At the CCSD(T)//ωB97X-D3(BJ) level, the gas-phase dissociation HfEtCl → HfCl + C2H5 (remark: not checked against measurements; the spin-orbit correction may lower a closed shell slightly too much) shows a 0 K bond dissociation energy of 2.93 eV.

According to ωB97M-V//ωB97X-D3(BJ), the gas-phase dissociation MoHCl4 → MoHCl3 + Cl (remark: not checked against measurements) has a 0 K bond dissociation energy of 2.18 eV.